Computed values

compound; symmetry; theory; result
Mn3OF5; P-1, no. 2; r²SCAN+U; "Fermi-level DOS projected onto Mn 3d orbitals (per eV per Mn atom) 0.24; Fermi-level DOS projected onto O 2p orbitals (per eV per O atom) 0.39; Fermi-level DOS projected onto F 2p orbitals (per eV per F atom) 0.042"
Sr2Zn6Sn3; P-62m, no. 189; DFT-r2SCAN; "Fermi-level DOS projected onto Sr 4d orbitals (per eV per Sr atom) 0.41; Fermi-level DOS projected onto Zn 3d orbitals (per eV per Zn atom) 0.004; Fermi-level DOS projected onto Sn 5s orbitals (per eV per Sn atom) 0.007; Fermi-level DOS projected onto Sn 5p orbitals (per eV per Sn atom) 0.15"
Heusler ScNi2Sn; Fm-3m; DFT-r2SCAN; "Fermi-level DOS projected onto Sc 3d orbitals (per eV per Sc atom) 0.48; Fermi-level DOS projected onto Ni 3d orbitals (per eV per Ni atom) 0.62; Fermi-level DOS projected onto Sn 5s orbitals (per eV per Sn atom) 0.028; Fermi-level DOS projected onto Sn 5p orbitals (per eV per Sn atom) 0.37"
Mg14VSn; Amm2, no. 38; DFT-r2SCAN; "Fermi-level DOS projected onto V 3d orbitals (per eV per V atom) 0.68; Fermi-level DOS projected onto Sn 5s orbitals (per eV per Sn atom) 0.035; Fermi-level DOS projected onto Sn 5p orbitals (per eV per Sn atom) 0.32"